Computed values

PBEsol gives NiPtAg6Cu8 (space group Pm) (+2.4% equibiaxial strain in (010), other strain components zero) an average nearest-neighbor distance of 2.602 angstrom, a d_min(Pt–first shell) of 2.597 angstrom and a maximum distance from Pt to its first-shell neighbors of 2.845 angstrom.
r²SCAN gives TiSn3S4Se4 (space group C2/m) (+2.4% [001] uniaxial strain, lateral dimensions fixed) an average nearest-neighbor distance of 2.569 angstrom, a d_min(S–first shell) of 2.480 angstrom and a maximum distance from S to its first-shell neighbors of 2.618 angstrom.
PBEsol gives a sheet of TaO2 an average nearest-neighbor distance of 2.069 angstrom, a vertical height h between the lowest and highest atoms of 2.246 angstrom, a unit-cell parameter a of 3.010 angstrom and a mean distance between the oxygen site and the 3 closest atoms of 2.069 angstrom.
r²SCAN predicts that MgCdHgSe3 (space group P3m1) (+1.6% equibiaxial strain in (11-20), other strain components zero) has an average nearest-neighbor distance of 2.649 angstrom, a d_min(Cd–first shell) of 2.676 angstrom and a maximum distance from Cd to its first-shell neighbors of 2.687 angstrom.
PBEsol gives VSiC2 (space group Pm) (at the lattice parameters of HfSiC2) an average nearest-neighbor distance of 1.957 angstrom and an average distance from the V site to its first coordination shell of 2.254 angstrom.
PBEsol predicts that Fe3NiAs4 (space group Pm) (at the lattice parameters of Fe3NiP4) has an average nearest-neighbor distance of 2.217 angstrom and an average distance from the As site to its first coordination shell of 2.332 angstrom.
PBEsol predicts that BiNbSb2O10 (space group Pm) (on the lattice of TaNbSb2O10) has an average nearest-neighbor distance of 1.952 angstrom and a mean distance between the bismuth site and the 6 closest atoms of 2.089 angstrom.
PBE predicts that VTaCSi (space group R3m) (+2.4% equibiaxial strain in (0001), other strain components zero) has an average nearest-neighbor distance of 2.262 angstrom, a d_min(Ta–first shell) of 2.190 angstrom and a maximum distance from Ta to its first-shell neighbors of 2.190 angstrom.
PBEsol gives ordered CoPdSi0.5Ge0.5 (space group P3m1) (at the lattice parameters of Co2Ni2SiGe) an average nearest-neighbor distance of 2.296 angstrom and an average distance from the Pd site to its first coordination shell of 2.542 angstrom.
r²SCAN predicts that a sheet of GeSSe has an average nearest-neighbor distance of 2.444 angstrom, a vertical height h between the lowest and highest atoms of 3.016 angstrom, a unit-cell parameter a of 3.518 angstrom, a unit-cell edge length b of 6.068 angstrom and a mean distance between the germanium site and the 6 closest atoms of 2.483 angstrom.
LDA predicts that Rb5SeCl3 (space group P-62m) (at the lattice parameters of K5SeCl3) has an average nearest-neighbor distance of 2.991 angstrom and an average distance from the Rb site to its first coordination shell of 3.063 angstrom.
PBE predicts that CoPt4Ni3Si8 (space group Pm) (+2.4% [001] uniaxial strain, lateral dimensions fixed) has an average nearest-neighbor distance of 2.363 angstrom and a d_min(Ni–first shell) of 2.270 angstrom.
PBEsol gives ScCo4Al8 (space group I4/mmm) (+1.6% equibiaxial strain in (110), other strain components zero) an average nearest-neighbor distance of 2.523 angstrom, a d_min(Sc–first shell) of 2.811 angstrom and a maximum distance from Sc to its first-shell neighbors of 3.266 angstrom.
r²SCAN gives W2AgPt (space group Pmm2) (at the lattice parameters of W2CoPt) an average nearest-neighbor distance of 2.649 angstrom and a mean distance between the silver site and the 12 closest atoms of 2.721 angstrom.
PBE gives gamma′-Fe4C (space group Pm-3m) (+3% equibiaxial strain in (001), other strain components zero) an average nearest-neighbor distance of 2.066 angstrom, a d_min(Fe–first shell) of 1.880 angstrom and a maximum distance from Fe to its first-shell neighbors of 2.739 angstrom.
PBEsol predicts that Ga2AlN3 (space group Cm) (+4.5% equibiaxial strain in (100), other strain components zero) has an average nearest-neighbor distance of 1.967 angstrom, a d_min(Ga–first shell) of 1.988 angstrom and a maximum distance from Ga to its first-shell neighbors of 2.018 angstrom.